bulk θ (C2/m) Al2O3 / LDA on r²SCAN+rVV10 geometries (remark: not checked against measurements) / energy relative to the bulk α (corundum, R-3c) phase 127.8 meV per cation